First-principles data

cubic GaP, Zn_Ga–H_i complex by hybrid DFT (HSE06) => net magnetic moment of the defect with charge 0 0 μB, net magnetic moment of the defect with charge -2 0 μB
c-BN, V_N–H_i complex by hybrid DFT (HSE06) (remark: v_N–H_i can rearrange into a lower defect) => net magnetic moment of the defect with charge +1 1 μB, net magnetic moment of the defect with charge 0 0 μB